Relaxed structures from a DFT study of SiH2CH3 adsorbed on Si-terminated tetragonal WSi2(112) precovered with 8.0 Cl per nm²

They can include metastable forms and reference structures, such as a clean host or a free molecule. Learned potentials proposed many of the starting structures, and made any amorphous part.

A slab (CCl10H5Si61W24), relaxed in rev-vdW-DF2 with the first 48 atoms held:
101
Lattice="12.8777 0 0 -3.2607 9.6582 0 0 0 27.5" pbc="T T F"
Si 3.079 3.092 6
Si 9.518 3.092 6
Si -0.154 6.311 6
Si 6.285 6.311 6
Si 3.051 9.531 6
Si 9.49 9.531 6
Si 5.51 2.3 6.67
Si 11.949 2.3 6.67
Si 2.276 5.519 6.67
Si 8.715 5.519 6.67
Si -0.957 8.739 6.67
Si 5.482 8.739 6.67
W 1.479 1.485 7.322
W 7.918 1.485 7.322
W 4.685 4.705 7.322
W 11.124 4.705 7.322
W 1.451 7.924 7.322
W 7.89 7.924 7.322
Si 3.887 0.671 7.973
Si 10.326 0.671 7.973
Si 0.654 3.89 7.973
Si 7.093 3.89 7.973
Si 3.86 7.109 7.973
Si 10.299 7.109 7.973
Si 3.085 3.098 8.643
Si 9.524 3.098 8.643
Si -0.148 6.317 8.643
Si 6.29 6.317 8.643
Si 3.057 9.537 8.643
Si 9.496 9.537 8.643
W 5.493 2.283 9.294
W 11.932 2.283 9.294
W 2.26 5.503 9.294
W 8.699 5.503 9.294
W -0.973 8.722 9.294
W 5.465 8.722 9.294
Si 1.462 1.468 9.946
Si 7.901 1.468 9.946
Si 4.668 4.688 9.946
Si 11.107 4.688 9.946
Si 1.435 7.907 9.946
Si 7.874 7.907 9.946
Si 3.893 0.676 10.616
Si 10.332 0.676 10.616
Si 0.66 3.896 10.616
Si 7.099 3.896 10.616
Si 3.866 7.115 10.616
Si 10.304 7.115 10.616
W 3.077 3.087 11.228
W 9.505 3.088 11.238
W -0.155 6.309 11.247
W 6.264 6.292 11.215
W 3.045 9.525 11.282
W 9.499 9.542 11.296
Si 5.467 2.326 11.913
Si 11.944 2.284 11.9
Si 2.296 5.47 11.889
Si -0.986 8.731 11.905
Si 8.693 5.529 12.018
Si 5.491 8.73 12.01
Si 1.478 1.49 12.551
Si 7.915 1.461 12.737
Si 4.686 4.72 12.667
Si 11.085 4.693 12.732
Si 1.409 7.905 12.735
Si 7.845 7.882 12.794
W 0.721 3.912 13.141
W 3.897 0.719 13.158
W 10.384 0.753 13.182
W 7.08 3.916 13.212
W 3.851 7.103 13.166
W 10.38 7.158 13.205
Si 9.448 3.118 13.801
Si -0.162 6.239 13.819
Si 6.283 6.38 13.812
Si 3.009 9.561 13.861
Si 9.285 9.333 14.083
Si 2.529 2.545 14.413
Si 5.613 2.26 14.523
Si 11.759 2.751 14.505
Si 2.24 5.644 14.475
Si -0.603 8.598 14.519
Si 4.494 8.195 15.274
Cl 6.238 9.598 15.419
Si 7.796 4.74 15.46
Cl 9.526 6.228 15.465
Cl 9.482 9.548 16.177
Cl 2.3 2.295 16.463
Cl 5.579 2.064 16.603
Cl 11.794 3.079 16.553
Cl 2.119 5.649 16.557
Cl -0.303 8.292 16.563
Cl 6.504 5.804 16.79
Cl 8.627 3.458 16.898
Si 3.952 8.326 17.605
H 2.497 8.648 17.634
H 8.102 0.963 18.035
H 4.193 6.982 18.198
H 6.058 9.378 18.434
C 4.988 9.625 18.471
H 7.941 0.003 19.528

A slab (CCl10H5Si61W24), relaxed in rev-vdW-DF2 with the first 48 atoms held:
101
Lattice="12.8777 0 0 -3.2607 9.6582 0 0 0 27.5" pbc="T T F"
Si 3.079 3.092 6
Si 9.518 3.092 6
Si -0.154 6.311 6
Si 6.285 6.311 6
Si 3.051 9.531 6
Si 9.49 9.531 6
Si 5.51 2.3 6.67
Si 11.949 2.3 6.67
Si 2.276 5.519 6.67
Si 8.715 5.519 6.67
Si -0.957 8.739 6.67
Si 5.482 8.739 6.67
W 1.479 1.485 7.322
W 7.918 1.485 7.322
W 4.685 4.705 7.322
W 11.124 4.705 7.322
W 1.451 7.924 7.322
W 7.89 7.924 7.322
Si 3.887 0.671 7.973
Si 10.326 0.671 7.973
Si 0.654 3.89 7.973
Si 7.093 3.89 7.973
Si 3.86 7.109 7.973
Si 10.299 7.109 7.973
Si 3.085 3.098 8.643
Si 9.524 3.098 8.643
Si -0.148 6.317 8.643
Si 6.29 6.317 8.643
Si 3.057 9.537 8.643
Si 9.496 9.537 8.643
W 5.493 2.283 9.294
W 11.932 2.283 9.294
W 2.26 5.503 9.294
W 8.699 5.503 9.294
W -0.973 8.722 9.294
W 5.465 8.722 9.294
Si 1.462 1.468 9.946
Si 7.901 1.468 9.946
Si 4.668 4.688 9.946
Si 11.107 4.688 9.946
Si 1.435 7.907 9.946
Si 7.874 7.907 9.946
Si 3.893 0.676 10.616
Si 10.332 0.676 10.616
Si 0.66 3.896 10.616
Si 7.099 3.896 10.616
Si 3.866 7.115 10.616
Si 10.304 7.115 10.616
W 3.075 3.089 11.249
W 3.036 9.526 11.229
W 9.478 9.527 11.247
W 9.53 3.105 11.341
W -0.149 6.309 11.27
W 6.289 6.303 11.273
Si 5.492 2.275 11.886
Si 2.244 5.518 11.929
Si -0.941 8.71 11.894
Si 5.448 8.719 11.898
Si 11.929 2.29 12.038
Si 8.699 5.515 12.054
Si 11.159 4.727 12.623
Si 1.467 7.946 12.644
Si 7.816 1.406 12.669
Si 1.47 1.485 12.673
Si 7.898 7.901 12.687
Si 4.643 4.685 12.787
W 3.907 0.701 13.139
W 3.851 7.127 13.124
W 10.285 0.663 13.179
W 0.736 3.933 13.177
W 7.084 3.858 13.177
W 10.389 7.179 13.187
Si 3.098 3.032 13.839
Si 6.151 6.448 13.842
Si 9.515 9.497 13.768
Si 9.27 2.867 13.963
Si -0.382 6.03 14.16
Si 2.731 9.233 14.326
Si 5.623 2.241 14.504
Si -1.007 9.001 14.511
Si 5.271 8.966 14.505
Si 2.567 5.369 14.562
Si 7.682 5.218 15.14
Si 11.504 1.315 15.18
Cl 0.123 2.903 15.413
Cl 9.392 6.586 15.434
Cl 9.9 3.415 15.974
Cl -0.307 6.04 16.296
Cl 2.167 8.664 16.281
Cl 5.535 2.271 16.587
Cl 5.443 8.667 16.567
Cl -1.26 9.268 16.564
Si 3.005 5.114 16.899
H 4.494 5.199 16.877
Cl 11.598 0.632 17.114
H 2.629 2.619 17.103
Cl 7.178 5.221 17.137
C 2.433 3.515 17.707
H 2.475 6.281 17.652
H 1.361 3.555 17.945
H 2.992 3.405 18.651

A slab (Cl10Si60W24), relaxed in rev-vdW-DF2 with the first 48 atoms held:
94
Lattice="12.8777 0 0 -3.2607 9.6582 0 0 0 27.5" pbc="T T F"
Si 3.079 3.092 6
Si 9.518 3.092 6
Si -0.154 6.311 6
Si 6.285 6.311 6
Si 3.051 9.531 6
Si 9.49 9.531 6
Si 5.51 2.3 6.67
Si 11.949 2.3 6.67
Si 2.276 5.519 6.67
Si 8.715 5.519 6.67
Si -0.957 8.739 6.67
Si 5.482 8.739 6.67
W 1.479 1.485 7.322
W 7.918 1.485 7.322
W 4.685 4.705 7.322
W 11.124 4.705 7.322
W 1.451 7.924 7.322
W 7.89 7.924 7.322
Si 3.887 0.671 7.973
Si 10.326 0.671 7.973
Si 0.654 3.89 7.973
Si 7.093 3.89 7.973
Si 3.86 7.109 7.973
Si 10.299 7.109 7.973
Si 3.085 3.098 8.643
Si 9.524 3.098 8.643
Si -0.148 6.317 8.643
Si 6.29 6.317 8.643
Si 3.057 9.537 8.643
Si 9.496 9.537 8.643
W 5.493 2.283 9.294
W 11.932 2.283 9.294
W 2.26 5.503 9.294
W 8.699 5.503 9.294
W -0.973 8.722 9.294
W 5.465 8.722 9.294
Si 1.462 1.468 9.946
Si 7.901 1.468 9.946
Si 4.668 4.688 9.946
Si 11.107 4.688 9.946
Si 1.435 7.907 9.946
Si 7.874 7.907 9.946
Si 3.893 0.676 10.616
Si 10.332 0.676 10.616
Si 0.66 3.896 10.616
Si 7.099 3.896 10.616
Si 3.866 7.115 10.616
Si 10.304 7.115 10.616
W 3.081 3.082 11.23
W 9.506 3.089 11.239
W -0.157 6.308 11.248
W 6.268 6.297 11.227
W 3.042 9.528 11.248
W 9.498 9.54 11.301
Si 5.469 2.326 11.919
Si 11.947 2.285 11.9
Si 2.304 5.467 11.887
Si -0.985 8.731 11.907
Si 8.695 5.527 12.024
Si 5.488 8.732 12.011
Si 1.483 1.484 12.555
Si 4.699 4.714 12.664
Si 11.09 4.694 12.73
Si 1.409 7.896 12.741
Si 7.908 1.449 12.754
Si 7.859 7.896 12.769
W 0.732 3.907 13.145
W 3.845 7.104 13.146
W 3.905 0.711 13.154
W 10.384 0.756 13.189
W 7.086 3.914 13.214
W 10.382 7.157 13.205
Si 9.454 3.119 13.801
Si -0.166 6.231 13.823
Si 6.29 6.379 13.807
Si 3.061 9.474 13.825
Si 9.284 9.338 14.079
Si 2.557 2.537 14.409
Si 5.735 2.132 14.524
Si 11.772 2.745 14.509
Si 2.233 5.649 14.483
Si -0.591 8.595 14.524
Si 4.701 7.878 15.433
Cl 6.23 9.637 15.426
Si 7.793 4.718 15.471
Cl 9.502 6.24 15.469
Cl 9.564 9.602 16.15
Cl 2.398 2.359 16.471
Cl 11.81 3.097 16.549
Cl 5.713 1.847 16.589
Cl 2.184 5.715 16.562
Cl -0.242 8.311 16.558
Cl 6.456 5.768 16.787
Cl 8.626 3.461 16.915
